Simulation summary

[transition-state theory on optB88-vdW//r²SCAN+rVV10 (no better than guessing on published processes)] bare TiN(100) versus amorphous Si3N4 with 4.3 NH2 and 4.3 NH per nm², initial uptake of bis(ethylcyclopentadienyl)ruthenium after the inhibitor ethanol (100 Pa; a full layer wherever it stays), precursor at 10 Pa (remark: r2SCAN+rVV10 missed its lab check on sticking probabilities; first steps on ideal surfaces, not a film's selectivity; one patch of a glass that a learned potential made; the slab has a lower form; this approach missed its lab check on selectivity; uptake on Si3N4 is rough; uptake on TiN(100) is rough): log10 of the uptake rate ratio, TiN(100) versus Si3N4, 150 °C = -5.1, log10 of the uptake rate ratio, TiN(100) versus Si3N4, 250 °C = -4.0, log10 of the uptake rate ratio, TiN(100) versus Si3N4, 350 °C = -3.2